{"compound": "reaction RuOCl2(g) → RuOCl(g) + Cl(g)", "method": "CCSD(T)//ωB97X-D3(BJ)", "remark": "not checked against measurements; some of this molecule's thresholds have a large triples correction; a ground state's spin is unsure; spin-contaminated", "bond cleavage energy at 0 K [eV]": 3.60}
{"compound": "fcc Rh(110) with one adsorbed H atom per cell", "system": "123 Å² surface cell", "method": "r2SCAN meta-GGA", "remark": "not checked against measurements", "share of surface-reflected electrons that conserve k∥": 0.95, "electron interband reflection coefficient": 0.26}
{"compound": "solid Er(C11H20NO2)3 (C11H20NO2 has SMILES COCCN=C(C)C=C([O-])C(C)(C)C)", "system": "molecular solid crystallizing in P-1, primitive cell containing 2 formula units", "method": "rev-vdW-DF2", "ρ_calc [g cm⁻³]": 1.415}
{"compound": "gallium nitride", "system": "Fe-for-Ga substitution, charge 0, spin 5/2, about C3v symmetry, nucleus: N with 3 Ga at 1.94 to 1.95 Å and 1 Fe at 1.96 Å, 1.96 Å from the atom with the most spin, mean of 3 alike", "method": "HSE06 hybrid DFT", "spin-up minus spin-down p occupation in the atom's PAW sphere [electrons]": 0.100}
{"compound": "amorphous SiO2 with 4.1×10¹⁴ OH/cm²", "system": "reaction [C2H3O2]* + Ru(dmpd)2 → dmpd* + [C2H3O2]Ru(dmpd) (Ru(dmpd)2 = bis(2,4-dimethylpentadienyl)ruthenium) at a full inhibitor layer of acetic acid (bound by AcOH + OH* → C2H3O2* + H2O; 3.4 per nm²), less one molecule per cell,, cell footprint 1.45 nm², gas pressure set to 10 Pa", "method": "transition-state theory on rev-vdW-DF2//r2SCAN+rVV10", "remark": "not checked against measurements; a higher saddle may lie on the way; a lower path may exist; from a constrained structure, not a true saddle; one patch of a glass that a learned potential made; the slab has a lower form; with estimated vibrations", "log k (base 10, k in s⁻¹) for the surface reaction from the adsorbed state at 250 °C": -26.0}
{"compound": "interstitial oxygen in amorphous indium zinc oxide (In:Zn = 1:2)", "system": "charge -2, as an oxide ion, with O bonded to Zn at 1.90 Å, Zn at 2.03 Å, In at 2.15 Å, In at 2.23 Å", "method": "r2SCAN meta-GGA", "remark": "a learned potential made the glass", "wavenumber of the highest harmonic normal mode of the defect in a frozen host [1/cm]": 572, "Bader charge of that O [e]": -1.26}
{"compound": "low-density amorphous InGaZnO4 (5.24 g/cm³)", "system": "In atom (bonded to 6 O at 2.06 to 2.34 Å), defect-free, melt-quenched sample 8", "method": "r2SCAN meta-GGA", "remark": "such values missed their lab check, which had only other elements; a learned potential made the glass", "¹¹⁵In quadrupole coupling C_Q (eQV_zz/h) [MHz]": -213, "EFG asymmetry parameter η": 0.76}
{"compound": "clean TiN(100) surface", "system": "reaction Ru(tmm)(CO)3 → Ru(tmm)(CO)2* + CO* (Ru(tmm)(CO)3 = tricarbonyl(trimethylenemethane)ruthenium) at a full inhibitor layer of pivalic acid (bound by tBuCOOH → C5H9O2* + ½ H2; 3.9 per nm²), less one molecule per cell,, cell footprint 1.78 nm², gas pressure set to 10 Pa", "method": "transition-state theory on r2SCAN+rVV10", "remark": "not checked against measurements; from a constrained structure, not a true saddle; with estimated vibrations", "kB T² d ln k/dT for the reaction from the adsorbed state at 250 °C [eV]": 2.19, "log₁₀ of the Arrhenius prefactor for the surface reaction starting from the adsorbed state, in s⁻¹, at 250 °C": 11.3, "log k (base 10, k in s⁻¹) for the surface reaction from the adsorbed state at 250 °C": -9.8, "log kb (base 10, backward reaction, s⁻¹) at 250 °C": 10.0, "log10 of the forward turnover frequency in s⁻¹ at 250 °C, neglecting the reverse reaction": -19.9}